When gas-phase negative ion formation via e⁻ + POBr3 → PBr3⁻ + O is calculated with r2SCAN-D4//ωB97X-D3(BJ) (remark: not checked against measurements), the reaction threshold energy from thermochemistry at 0 K is 3.34 eV.

When the gas-phase dissociative ionization e⁻ + SnH3(tBu) → SnH3⁺ + tBu + 2 e⁻ is calculated with ωB97M-V//ωB97X-D3(BJ) (remark: not checked against measurements), the reaction threshold energy from thermochemistry at 0 K is 10.05 eV.